{"formula": "LaAlTe3", "sg": "I-4m2", "xc": "DFT (PBEsol)", "calculated E_gap [eV]": 0.00}
{"formula": "ordered In0.5Ga0.5P0.5Sb0.5", "sg": "Pmm2, No. 25", "case": "neutral P antisite on the Sb site, 32 atoms per supercell", "xc": "BLYP", "calculated E_LUMO − E_HOMO [eV]": 0.000}
{"formula": "SnMoO5", "sg": "Pmc21", "xc": "r2SCAN+SOC", "hole effective mass mh* harmonically averaged over directions [m₀]": 4.326}
{"formula": "RhCo", "sg": "P-6m2, No. 187", "xc": "DFT-LDA", "mean density of states in a window of roughly ±0.4 eV centred on EF [states/eV per atom]": 1.388, "degree of spin polarisation around EF [%]": 1.72, "largest atomic spin magnetic moment [μ_B]": 1.655}
{"formula": "SbVSe4", "sg": "P2/m, No. 10", "xc": "PBE+D3(BJ)", "lattice parameter along the a axis [Å]": 5.607, "unit-cell edge length b [Å]": 3.596, "lattice parameter c [Å]": 6.698, "density [g/cm^3]": 6.012, "conventional-cell β [°]": 92.37, "average interlayer distance d [Å]": 5.603}
{"formula": "ordered InBr0.25Cl0.75", "case": "freestanding sheet", "xc": "DFT (PBEsol)", "electron affinity χ [eV]": 2.59}
{"formula": "Al", "case": "(0001) surface slab, approximately 7 Å thick", "xc": "DFT (PBE)", "WF [eV]": 4.08}
{"formula": "ordered W0.5Mo0.5Si2", "case": "(100) surface slab, approximately 9 Å in thickness, {110}-oriented in the parent tetragonal frame, tantalum in place of the outermost molybdenum", "xc": "r2SCAN meta-GGA", "WF [eV]": 4.06}
{"formula": "(10-10)-oriented CsCaBr3 surface", "sg": "P6_3/mmc, No. 194", "case": "film 20.0 angstroms in thickness", "xc": "r2SCAN meta-GGA", "average nearest-neighbor distance [Å]": 3.065, "z_max − z_min of the slab's atomic positions [Å]": 18.17, "minimum distance between any two atoms [Å]": 2.868}
{"formula": "Ge2SiN4", "sg": "Cc", "case": "neutral N interstitial, 28-atom cell, from the pure elements", "xc": "RPBE", "remark": "doubtful: it includes the strain energy of another functional's geometry", "formation energy [eV]": 3.98}
{"formula": "ordered In0.25Ga0.25Al0.5Sb0.75As0.25", "sg": "Pm, No. 6", "xc": "DFT (PBEsol)", "atomic volume [Å³/atom]": 28.8}
{"formula": "LaIn2N3", "sg": "P-3m1", "case": "neutral N interstitial, 24-atom cell, from the pure elements", "xc": "DFT (PBE)", "remark": "doubtful: it includes the strain energy of another functional's geometry", "formation energy [eV]": 2.82}
{"formula": "(11-20)-oriented FeNiSi4 surface", "sg": "R-3m, No. 166", "case": "film 5.7 angstroms in thickness", "xc": "DFT (PBEsol)", "remark": "doubtful", "WF [eV]": 4.86}
{"formula": "(001)-oriented MnAu2 surface", "sg": "I4/mmm, No. 139", "case": "film 4.3 angstroms in thickness", "xc": "DFT (PBEsol)", "mean density of states in a window of roughly ±0.2 eV centred on EF [states/eV per atom]": 0.440, "degree of spin polarisation around EF [%]": -27.61, "largest atomic spin magnetic moment [μ_B]": 4.042}
{"formula": "PbSnTe2", "sg": "C2/m", "case": "(010) surface, 4.6 Å film", "xc": "r2SCAN+rVV10", "ionization potential (IP) [eV]": 4.68}
{"formula": "ordered GaAs0.5Sb0.5", "sg": "P3m1, No. 156", "xc": "r2SCAN meta-GGA", "formation energy [eV per atom]": -0.29}
{"formula": "(100)-oriented ordered Sc0.75In0.25N surface", "sg": "I4/mmm, No. 139", "case": "film 11.3 angstroms in thickness", "xc": "r2SCAN meta-GGA", "surface energy γ [J/m2]": 1.21}
{"formula": "Ta3V3AsP5", "sg": "Cm, No. 8", "xc": "MACE-MPA-0 (machine-learned potential)", "G_Hill [GPa]": 121.9, "Hill Young's modulus EH [GPa]": 301.9, "maximum zone-centre vibrational frequency of the computational cell [cm-1]": 371.8}
{"formula": "thenardite (Na2SO4)", "sg": "Fddd", "case": "(001) surface, 15.6 Å film", "xc": "DFT (PBE)", "surface energy γ [J/m2]": 0.29}
{"formula": "ordered Sb2S1.5Te1.5", "sg": "Cm, No. 8", "case": "freestanding sheet, 2 ML", "xc": "PBE+D3(BJ)", "remark": "doubtful", "ionization potential (IP) [eV]": 4.54}
{"formula": "ordered Hf0.75Zr0.25N", "sg": "Pm-3m, No. 221", "case": "C dopant on a N site (next to 6 Hf), 12.5% C doping", "xc": "DFT (PBEsol)", "mean density of states in a window of roughly ±0.4 eV centred on EF [states/eV per atom]": 0.299}
{"formula": "ordered SnSe0.75S1.25", "case": "freestanding sheet", "xc": "DFT (PBE)", "remark": "doubtful", "ionization potential (IP) [eV]": 6.27}
{"formula": "AgCuCl2", "sg": "P3m1, No. 156", "xc": "SevenNet-0 (machine-learned potential)", "G_Hill [GPa]": 7.02, "Hill Young's modulus EH [GPa]": 19.96, "C11 [GPa]": 47.61, "C12 [GPa]": 34.24, "C13 [GPa]": 39.33, "C33 [GPa]": 76.74}
{"formula": "ZrHf5N6", "sg": "C2/m", "xc": "DFT (PBEsol)", "mean density of states in a window of roughly ±0.4 eV centred on EF [states/eV per atom]": 0.279}